First-principles data

OFR2 predicts that Na2LaBiS4 (space group P2/m) has a calculated band gap of 1.98 eV.
HISS predicts that rhombohedral TiRuO$_3$ (space group R$\bar{3}$, #148) has a calculated smallest direct gap of 2.569 eV and a hole mass (harmonic mean over directions) of 2.086 m_e.